Simulation summary

Compound & Symmetry & Functional & Remark & Elastic Debye temperature [K] \\
\hline
Ge$_{5}$Sb$_{3}$ & Pm$\bar{3}$m & r2SCAN & doubtful & 265.7 \\
Ni$_{3}$PdPt$_{4}$Bi$_{8}$ & P$\bar{3}$m1 & PET-OMat-S (machine-learned potential) & - & 176.4 \\
Y$_{6}$SiTe$_{3}$S$_{2}$ & C2/m & PBEsol & - & 323.7 \\
TiPtCo$_{2}$ & P2$_{1}$/m & PET-OMat-S (machine-learned potential) & - & 364.3 \\